Calculated properties

With r2SCAN + SOC, we obtain for holes in Ag3PS4 [Pmn21] a S (300 K, doping 1e+18 cm⁻³) of 514 μV K⁻¹, a S (300 K, doping 1e+19 cm⁻³) of 318 μV K⁻¹, a S (300 K, doping 1e+20 cm⁻³) of 142 μV K⁻¹ and a S (300 K, doping 1e+21 cm⁻³) of 44 μV K⁻¹.
With r2SCAN + SOC, we obtain for electrons in NiTaB2 [Pnma] (remark: The undoped crystal's own electrons and holes change the coefficient by 10 μV/K or more up to 10²¹ per cm³ at 300 K, up to 10²¹ at 600 K and up to 10²¹ at 900 K, and the second set's often at heavier doping and lower temperature too. Those values, of which some even have their sign reversed, hang on the overlap, and on giving electrons and holes the same relaxation time. r2SCAN can close a real gap. HSE06 gives these bands no gap) a S (300 K, doping 1e+18 cm⁻³) of 1 μV K⁻¹, a S (300 K, doping 1e+19 cm⁻³) of 1 μV K⁻¹, a S (300 K, doping 1e+20 cm⁻³) of 1 μV K⁻¹ and a S (300 K, doping 1e+21 cm⁻³) of -1 μV K⁻¹.
Calculations on holes in SnPtS4 [C2/m] with HSE06 + SOC yield a S (300 K, doping 1e+18 cm⁻³) of 524 μV K⁻¹, a S (300 K, doping 1e+19 cm⁻³) of 327 μV K⁻¹, a S (300 K, doping 1e+20 cm⁻³) of 148 μV K⁻¹ and a S (300 K, doping 1e+21 cm⁻³) of 40 μV K⁻¹.
With HSE06 + SOC, we obtain for electrons in apatite-type Sr10P6O24S a S (300 K, doping 1e+18 cm⁻³) of -468 μV K⁻¹, a S (300 K, doping 1e+19 cm⁻³) of -274 μV K⁻¹, a S (300 K, doping 1e+20 cm⁻³) of -110 μV K⁻¹ and a S (300 K, doping 1e+21 cm⁻³) of -27 μV K⁻¹.
With r2SCAN + SOC, we obtain for holes in CaN6 [Fddd] a S (300 K, doping 1e+18 cm⁻³) of 819 μV K⁻¹, a S (300 K, doping 1e+19 cm⁻³) of 620 μV K⁻¹, a S (300 K, doping 1e+20 cm⁻³) of 422 μV K⁻¹ and a S (300 K, doping 1e+21 cm⁻³) of 220 μV K⁻¹.
With HSE06 + SOC, we obtain for electrons in In7GaO12 [C2/c] a S (300 K, doping 1e+18 cm⁻³) of -303 μV K⁻¹, a S (300 K, doping 1e+19 cm⁻³) of -127 μV K⁻¹ and a S (300 K, doping 1e+20 cm⁻³) of -33 μV K⁻¹.
With r2SCAN + SOC, we obtain for holes in IrSbSe [Pca21] (remark: The undoped crystal's own electrons and holes change the coefficient by 10 μV/K or more up to 10¹⁸ per cm³ at 900 K, and the second set's often at heavier doping and lower temperature too. Those values hang on the gap, and on giving electrons and holes the same relaxation time. r2SCAN usually makes a gap too narrow. HSE06 gives these bands a gap of 1.55 eV) a S (300 K, doping 1e+18 cm⁻³) of 619 μV K⁻¹, a S (300 K, doping 1e+19 cm⁻³) of 422 μV K⁻¹, a S (300 K, doping 1e+20 cm⁻³) of 237 μV K⁻¹ and a S (300 K, doping 1e+21 cm⁻³) of 88 μV K⁻¹.
With r2SCAN + SOC, we obtain for electrons in WIn2O6 [P42/mnm] a S (300 K, doping 1e+18 cm⁻³) of -447 μV K⁻¹, a S (300 K, doping 1e+19 cm⁻³) of -254 μV K⁻¹, a S (300 K, doping 1e+20 cm⁻³) of -95 μV K⁻¹ and a S (300 K, doping 1e+21 cm⁻³) of -27 μV K⁻¹.
Calculations on holes in vacancy-ordered double perovskite Cs2TeBr6 with HSE06 + SOC yield a S (300 K, doping 1e+18 cm⁻³) of 696 μV K⁻¹, a S (300 K, doping 1e+19 cm⁻³) of 498 μV K⁻¹, a S (300 K, doping 1e+20 cm⁻³) of 299 μV K⁻¹ and a S (300 K, doping 1e+21 cm⁻³) of 95 μV K⁻¹.
Calculations on holes in Ag6Te2Se [C2/m] with HSE06 + SOC yield a S (300 K, doping 1e+18 cm⁻³) of 131 μV K⁻¹, a S (300 K, doping 1e+19 cm⁻³) of 153 μV K⁻¹, a S (300 K, doping 1e+20 cm⁻³) of 83 μV K⁻¹ and a S (300 K, doping 1e+21 cm⁻³) of 29 μV K⁻¹.
With HSE06 + SOC, we obtain for holes in PtRb2Te2 [Immm] a S (300 K, doping 1e+18 cm⁻³) of 542 μV K⁻¹, a S (300 K, doping 1e+19 cm⁻³) of 345 μV K⁻¹, a S (300 K, doping 1e+20 cm⁻³) of 164 μV K⁻¹ and a S (300 K, doping 1e+21 cm⁻³) of 76 μV K⁻¹.
Calculations on holes in Ag2BaGeSe2S2 [C2] with r2SCAN + SOC (remark: The undoped crystal's own electrons and holes change the coefficient by 10 μV/K or more up to 10¹⁸ per cm³ at 900 K, and the second set's often at heavier doping and lower temperature too. Those values hang on the gap, and on giving electrons and holes the same relaxation time. r2SCAN usually makes a gap too narrow. HSE06 gives these bands a gap of 1.29 eV) yield a S (300 K, doping 1e+18 cm⁻³) of 389 μV K⁻¹, a S (300 K, doping 1e+19 cm⁻³) of 200 μV K⁻¹ and a S (300 K, doping 1e+20 cm⁻³) of 63 μV K⁻¹.
Calculations on electrons in Cr2Rb2O7 [C2/c] with r2SCAN + SOC (remark: The electrons are so heavy that they may hop rather than move in bands, which the calculation assumes) yield a S (300 K, doping 1e+18 cm⁻³) of -785 μV K⁻¹, a S (300 K, doping 1e+19 cm⁻³) of -587 μV K⁻¹, a S (300 K, doping 1e+20 cm⁻³) of -388 μV K⁻¹ and a S (300 K, doping 1e+21 cm⁻³) of -189 μV K⁻¹.
Calculations on holes in Nb3S5 [P1] with HSE06 + SOC yield a S (300 K, doping 1e+18 cm⁻³) of 12 μV K⁻¹, a S (300 K, doping 1e+19 cm⁻³) of 29 μV K⁻¹, a S (300 K, doping 1e+20 cm⁻³) of 79 μV K⁻¹ and a S (300 K, doping 1e+21 cm⁻³) of 23 μV K⁻¹.
Calculations on electrons in AlGaZnTe4 [I-4] with HSE06 + SOC yield a S (300 K, doping 1e+18 cm⁻³) of -375 μV K⁻¹, a S (300 K, doping 1e+19 cm⁻³) of -188 μV K⁻¹, a S (300 K, doping 1e+20 cm⁻³) of -61 μV K⁻¹ and a S (300 K, doping 1e+21 cm⁻³) of -35 μV K⁻¹.
With HSE06 + SOC, we obtain for electrons in austinite CaZnAsO5H a S (300 K, doping 1e+18 cm⁻³) of -380 μV K⁻¹, a S (300 K, doping 1e+19 cm⁻³) of -191 μV K⁻¹ and a S (300 K, doping 1e+20 cm⁻³) of -58 μV K⁻¹.
Calculations on electrons in TlLu3C [Pm-3m] with r2SCAN + SOC (remark: The undoped crystal's own electrons and holes change the coefficient by 10 μV/K or more up to 10²⁰ per cm³ at 300 K, up to 10²⁰ at 600 K and up to 10²¹ at 900 K, and the second set's often at heavier doping and lower temperature too. Those values hang on the overlap, and on giving electrons and holes the same relaxation time. r2SCAN can close a real gap. HSE06 gives these bands no gap) yield a S (300 K, doping 1e+18 cm⁻³) of -64 μV K⁻¹, a S (300 K, doping 1e+19 cm⁻³) of -68 μV K⁻¹, a S (300 K, doping 1e+20 cm⁻³) of -72 μV K⁻¹ and a S (300 K, doping 1e+21 cm⁻³) of -29 μV K⁻¹.
With r2SCAN + SOC, we obtain for holes in La2O4 [C2/m] a S (300 K, doping 1e+18 cm⁻³) of 735 μV K⁻¹, a S (300 K, doping 1e+19 cm⁻³) of 537 μV K⁻¹, a S (300 K, doping 1e+20 cm⁻³) of 343 μV K⁻¹ and a S (300 K, doping 1e+21 cm⁻³) of 170 μV K⁻¹.
With r2SCAN + SOC, we obtain for holes in rosiaite (PbSb2O6) a S (300 K, doping 1e+18 cm⁻³) of 510 μV K⁻¹, a S (300 K, doping 1e+19 cm⁻³) of 315 μV K⁻¹, a S (300 K, doping 1e+20 cm⁻³) of 138 μV K⁻¹ and a S (300 K, doping 1e+21 cm⁻³) of 46 μV K⁻¹.
With r2SCAN + SOC, we obtain for holes in beta-TaON [P21/c] a S (300 K, doping 1e+18 cm⁻³) of 664 μV K⁻¹, a S (300 K, doping 1e+19 cm⁻³) of 466 μV K⁻¹, a S (300 K, doping 1e+20 cm⁻³) of 274 μV K⁻¹ and a S (300 K, doping 1e+21 cm⁻³) of 128 μV K⁻¹.
Calculations on electrons in LiScS2 [R-3m] with HSE06 + SOC yield a S (300 K, doping 1e+18 cm⁻³) of -540 μV K⁻¹, a S (300 K, doping 1e+19 cm⁻³) of -344 μV K⁻¹, a S (300 K, doping 1e+20 cm⁻³) of -160 μV K⁻¹ and a S (300 K, doping 1e+21 cm⁻³) of -45 μV K⁻¹.
With HSE06 + SOC, we obtain for electrons in ZnPtTeO6 [P-31c] a S (300 K, doping 1e+18 cm⁻³) of -373 μV K⁻¹, a S (300 K, doping 1e+19 cm⁻³) of -186 μV K⁻¹ and a S (300 K, doping 1e+20 cm⁻³) of -55 μV K⁻¹.
Calculations on holes in InP5 [Pmc21] with HSE06 + SOC yield a S (300 K, doping 1e+18 cm⁻³) of 518 μV K⁻¹, a S (300 K, doping 1e+19 cm⁻³) of 322 μV K⁻¹, a S (300 K, doping 1e+20 cm⁻³) of 138 μV K⁻¹ and a S (300 K, doping 1e+21 cm⁻³) of 62 μV K⁻¹.
Calculations on electrons in Ga4GeSb2Te [I-42m] with HSE06 + SOC yield a S (300 K, doping 1e+18 cm⁻³) of -332 μV K⁻¹, a S (300 K, doping 1e+19 cm⁻³) of -154 μV K⁻¹ and a S (300 K, doping 1e+20 cm⁻³) of -56 μV K⁻¹.
Calculations on electrons in CrO3 [Ama2] with HSE06 + SOC (remark: The electrons are so heavy that they may hop rather than move in bands, which the calculation assumes) yield a S (300 K, doping 1e+18 cm⁻³) of -791 μV K⁻¹, a S (300 K, doping 1e+19 cm⁻³) of -593 μV K⁻¹, a S (300 K, doping 1e+20 cm⁻³) of -394 μV K⁻¹ and a S (300 K, doping 1e+21 cm⁻³) of -198 μV K⁻¹.
Calculations on holes in Ca2BaSb2 [P-3m1] with HSE06 + SOC yield a S (300 K, doping 1e+18 cm⁻³) of 470 μV K⁻¹, a S (300 K, doping 1e+19 cm⁻³) of 277 μV K⁻¹, a S (300 K, doping 1e+20 cm⁻³) of 125 μV K⁻¹ and a S (300 K, doping 1e+21 cm⁻³) of 68 μV K⁻¹.
With HSE06 + SOC, we obtain for holes in TaBO4 [I41/amd] a S (300 K, doping 1e+18 cm⁻³) of 630 μV K⁻¹, a S (300 K, doping 1e+19 cm⁻³) of 432 μV K⁻¹, a S (300 K, doping 1e+20 cm⁻³) of 237 μV K⁻¹ and a S (300 K, doping 1e+21 cm⁻³) of 73 μV K⁻¹.
With HSE06 + SOC, we obtain for holes in HfSc2MgS6 [R3] a S (300 K, doping 1e+18 cm⁻³) of 459 μV K⁻¹, a S (300 K, doping 1e+19 cm⁻³) of 271 μV K⁻¹, a S (300 K, doping 1e+20 cm⁻³) of 129 μV K⁻¹ and a S (300 K, doping 1e+21 cm⁻³) of 56 μV K⁻¹.
Calculations on holes in Ga2BaGeSe6 [P1] with r2SCAN + SOC yield a S (300 K, doping 1e+18 cm⁻³) of 551 μV K⁻¹, a S (300 K, doping 1e+19 cm⁻³) of 358 μV K⁻¹, a S (300 K, doping 1e+20 cm⁻³) of 200 μV K⁻¹ and a S (300 K, doping 1e+21 cm⁻³) of 93 μV K⁻¹.
Calculations on holes in half-Heusler ZrNiGe [F-43m] with r2SCAN + SOC (remark: The undoped crystal's own electrons and holes change the coefficient by 10 μV/K or more up to 10¹⁸ per cm³ at 600 K and up to 10¹⁹ at 900 K, and the second set's often at heavier doping and lower temperature too. Those values, of which some even have their sign reversed, hang on the gap, and on giving electrons and holes the same relaxation time. HSE06 gives these bands a gap of 0.82 eV) yield a S (300 K, doping 1e+18 cm⁻³) of 626 μV K⁻¹, a S (300 K, doping 1e+19 cm⁻³) of 428 μV K⁻¹, a S (300 K, doping 1e+20 cm⁻³) of 235 μV K⁻¹ and a S (300 K, doping 1e+21 cm⁻³) of 76 μV K⁻¹.
Calculations on holes in Sc2O2S [P63/mmc] with HSE06 + SOC yield a S (300 K, doping 1e+18 cm⁻³) of 563 μV K⁻¹, a S (300 K, doping 1e+19 cm⁻³) of 368 μV K⁻¹, a S (300 K, doping 1e+20 cm⁻³) of 192 μV K⁻¹ and a S (300 K, doping 1e+21 cm⁻³) of 62 μV K⁻¹.
With HSE06 + SOC, we obtain for electrons in CsMnO4 [Pnma] (remark: The electrons are so heavy that they may hop rather than move in bands, which the calculation assumes) a S (300 K, doping 1e+18 cm⁻³) of -752 μV K⁻¹, a S (300 K, doping 1e+19 cm⁻³) of -554 μV K⁻¹, a S (300 K, doping 1e+20 cm⁻³) of -359 μV K⁻¹ and a S (300 K, doping 1e+21 cm⁻³) of -177 μV K⁻¹.